{"formula": "the gas-phase reaction In(NMe2) → InH + MeN=CH2", "xc": "r²SCAN-D4//PBE0-D3(BJ)", "remark": "not checked against measurements; the saddle lies below the separated products", "activation enthalpy at 298 K (one step) [kJ/mol]": 122.9}
{"formula": "gas-phase reaction SiHMe(OEt)2 + HF → SiHMeF(OEt) + EtOH", "xc": "CCSD(T)//PBE0-D3(BJ)", "remark": "not checked against measurements; the barrier from the reactants' complex may be much higher", "activation enthalpy at 298 K (one step, from separated reactants) [kJ/mol]": 54.5}
{"formula": "the gas-phase protolysis TiCl4 + N2H4 → Ti(NH2NH)Cl3 + HCl", "xc": "PW6B95-D3(BJ)//ωB97X-D3(BJ)", "remark": "the same calculation in ωB97M-V missed its lab check on activation energies", "activation enthalpy at 298 K (from separated reactants, singlet path) [kJ/mol]": 12.7}
{"formula": "gas-phase reaction GaEt3 → GaHEt2 + C2H4", "xc": "CCSD(T)//PBE0-D3(BJ)", "remark": "the same calculation in ωB97M-V missed its lab check", "activation enthalpy at 298 K (one step) [kJ/mol]": 139.4}
{"formula": "gas-phase reaction Zr(NHtBu)(NMe2)3 → Zr(NH2)(NMe2)3 + Me2C=CH2", "xc": "ωB97M-V//PBE0-D3(BJ)", "remark": "not checked against measurements", "activation enthalpy at 298 K (one step) [kJ/mol]": 280.2, "Gibbs energy of activation at 298 K and 1 bar (one step) [kJ/mol]": 282, "Gibbs energy of activation at 500 K and 1 bar (one step) [kJ/mol]": 283, "Gibbs energy of activation at 700 K and 1 bar (one step) [kJ/mol]": 284}
{"formula": "gas-phase reaction BiH2(OEt) → BiH + EtOH", "xc": "CCSD(T)//PBE0-D3(BJ)", "remark": "not checked against measurements; the products need a change of spin", "activation enthalpy at 298 K (one step) [kJ/mol]": 144.9}
{"formula": "gas-phase reaction GeCl3(StBu) → GeCl3(SH) + Me2C=CH2", "xc": "PBE0-D3(BJ)", "remark": "not checked against measurements", "activation enthalpy at 298 K (one step) [kJ/mol]": 169.7, "activation entropy at 298 K and 1 bar (one step) [J/(mol K)]": 21}
{"formula": "the gas-phase reaction Rh(thd)(C2H4)2 + H2 → RhH(C2H4)2 + Hthd", "case": "thd: 2,2,6,6-tetramethyl-3,5-heptanedionato", "xc": "r²SCAN-D4//PBE0-D3(BJ)", "remark": "not checked against measurements; the saddle lies below the separated products; oxidative addition wasn't searched", "activation enthalpy at 298 K (one step, from separated reactants) [kJ/mol]": 115.3}